First-principles data

PBEsol on HSE06 geometries predicts that Ge on Al's site next to Mg on Al's site in alpha-Al2O3 in R-3c (charge -1, spin 1/2, about C3 symmetry, nucleus: Al with 6 O at 1.83 to 1.99 Å, 2.83 Å from the atom with the most spin, mean of 3 alike) (remark: this charge is never the stable one) has a ²⁷Al nuclear quadrupole coupling constant (NQCC) of 2.91 MHz and a Voronoi atomic spin population ρ of 0.000 electrons.

HSE predicts that palladium replacing aluminum in AlN (charge 0, spin 3/2, about C3v symmetry, nucleus: Al with 4 N at 1.88 to 1.89 Å, 3.11 Å from the atom with the most spin, mean of 3 alike) has a ²⁷Al nuclear quadrupole coupling constant (NQCC) of 2.18 MHz, a quadrupolar asymmetry parameter ηQ of 0.18, a Voronoi atomic spin population ρ of 0.006 electrons and an integrated d spin density inside the atomic PAW sphere of 0.003 electrons.